{"formula": "clean (100)-oriented tungsten surface", "case": "one impact of a neutral 15 eV He atom, incident along the normal, on a line that passes 0.53 Å from W at the top and 1.73 Å from W 1.5 Å below the top, slab at 0 K, at the moment of the greatest force on the projectile", "xc": "r2SCAN+rVV10 on r2SCAN geometries", "remark": "not checked against measurements; one trajectory, not a mean", "potential energy V (zero for the slab at rest with the projectile far away) [eV]": 12.06}